DFT results

* C13H17N3O (P21): r2SCAN with spin–orbit coupling energy separation of the spin-split valence bands 0.00 meV, SOC-induced conduction-band spin splitting 0.00 meV
* hexagonal RuO3 (P6_322): r2SCAN mean atoms-in-molecules (AIM) charge on Ru 2.26 e, mean atoms-in-molecules (AIM) charge on O -0.75 e
* tetragonal Zn2CdMg2S5 (I-4m2): r2SCAN bandgap pressure coefficient α_P 56.5 meV/GPa, calculated dE_g/d ln V -3.77 eV, calculated slope of the minimum direct gap vs. ln(V/V_0) -3.77 eV, bulk modulus B 66.7 GPa
* Ni12In3Sb (P4/mmm): r2SCAN Ni 3d contribution to N(E_F) in states per eV per Ni atom 0.75, In 5s contribution to N(E_F) in states per eV per In atom 0.093, In 5p contribution to N(E_F) in states per eV per In atom 0.13, Sb 5s contribution to N(E_F) in states per eV per Sb atom 0.022, Sb 5p contribution to N(E_F) in states per eV per Sb atom 0.15
* cubic BiGaZr6 (Pm-3): r2SCAN average Bader volume of Zr 19.9 Å3, average Bader volume of Ga 25.8 Å3, average Bader volume of Bi 30.8 Å3
* Ba3In2MoO9 (Immm): r2SCAN average Bader volume of Ba 22.3 Å3, average Bader volume of In 11.1 Å3, average Bader volume of Mo 8.3 Å3, average Bader volume of O 13.2 Å3
* orthorhombic MgLaRbTe3 (Cmcm): r2SCAN+rVV10 shifted to the HSE06 gap long-wavelength index of refraction 2.40, optical permittivity ε_opt 5.77, refractive index at 589 nm 2.64, long-wavelength birefringence 0.122, double refraction for 589 nm light 0.199, lowest photon energy with direct absorption coefficient α_dir ≥ 1 μm⁻¹ 2.66 eV
* EuNb2V2O11 (R-3m): r2SCAN principal component of the electric field gradient at the europium site -25.5 ×10²¹ V/m², asymmetry parameter η of the Eu EFG tensor 0.07, Eu NQCC (absolute value) 556 MHz, highest Eu NQR frequency 167 MHz, principal component of the electric field gradient at the niobium site -1.07 ×10²¹ V/m², asymmetry parameter η of the Nb EFG tensor 0.06
* monoclinic InPtTe4 (C2/m): r2SCAN+rVV10 DOS at the Fermi level (SOC included) 0.36 per eV per atom
* triclinic MgFe3Cr2VP6O24 (P1): HSE06 calculated minimum vertical gap between the valence and conduction bands 1.76 eV
* monoclinic PuSrO5 (C2/c): r2SCAN shifted to the HSE06 gap long-wavelength index of refraction 2.12, optical permittivity ε_opt 4.51, refractive index at 589 nm 2.31, long-wavelength birefringence 0.068, double refraction for 589 nm light 0.274, lowest photon energy with direct absorption coefficient α_dir ≥ 1 μm⁻¹ 2.48 eV
* monoclinic Ni2BaAs2 (C2/c): r2SCAN Ba 5d contribution to N(E_F) in states per eV per Ba atom 0.41, Ni 3d contribution to N(E_F) in states per eV per Ni atom 0.84, As 4s contribution to N(E_F) in states per eV per As atom 0.037, As 4p contribution to N(E_F) in states per eV per As atom 0.55